{"formula": "Si: silicon with 1 B added and 4 Si removed, in charge state −2, structure 456369", "xc": "PBEsol", "energy from the start [eV]": -1.68}